DFT results

We ran DFT-r2SCAN on a neutral Ir vacancy (site 3 of 4) in ZrTa2Ir9 (P4/mmm) (24-atom cell, from the pure elements) and found that its formation energy E_f is 3.44 eV.

When a neutral tin-on-tantalum antisite defect in TaFe2Sn (No. 225) (pure-element reservoirs, 32-atom supercell) is calculated with DFT-PBEsol (remark: not the ground state), the formation energy E_f is 1.29 eV.

We ran DFT-PBEsol on the (110) surface of CoCu3Al (I4mm) (7.5 Å film) and found that its work function φ is 4.65 eV.

When the orthorhombic CsO4I (001) surface (No. 62) (thickness t = 14.4 Å) is calculated with DFT-HSE06, the mean nearest-neighbour distance is 1.990 Å, the slab thickness d between the centres of the outermost atoms is 12.47 Å and the shortest nearest-neighbor distance is 1.762 Å.

We ran DFT-PBEsol on a neutral gold-on-germanium antisite defect in Ca3AuIn3Ge2 (No. 157) (simulation box of 27 atoms) and found that its density of electronic states g(E) within roughly 0.4 eV on either side of the Fermi level is 0.289 states/eV per atom.

We ran DFT-HSE06 on phosphorus incorporated on the tellurium sublattice (site 2 of 3) in PtPd3Te8 (No. 12) (substituted fraction x = 1/24) and found that its substitution energy E_sub is 0.76 eV.

When O substituting for N (site 1 of 2) in Ti8CN3 (P-4m2) (1 in 6) is calculated with optPBE-vdW (remark: doubtful: it includes the strain energy of another functional's geometry), the substitution energy E_sub is -1.75 eV.

When hafnium incorporated on the zirconium sublattice in MgZrAuAg (No. 216) (substituted fraction x = 1/8) is calculated with DFT-HSE06 (remark: doubtful: it includes the strain energy of another functional's geometry), the substitution energy E_sub is 0.25 eV.

When a (100) film of Rh3Pt7 (about 14 Å thick ({110} on the underlying cubic axes), with Pd for the outermost Pt) is calculated with DFT-PBEsol, the calculated band gap is 0.00 eV.

We ran DFT-PBEsol on Sr2Au3Ag (No. 8) and found that its calculated band gap is 0.00 eV.

When the neutral nickel vacancy in ScNi4Zn (No. 216) (simulation box of 24 atoms) is calculated with HSE12, the density of electronic states g(E) within roughly 0.4 eV on either side of the Fermi level is 0.382 states/eV per atom.

We ran DFT (LDA) on the IrAlO4 (100) surface (No. 65) (thickness t = 6.2 Å) (remark: doubtful: it includes the strain energy of another functional's geometry) and found that its γ_surf is 2.36 J m⁻².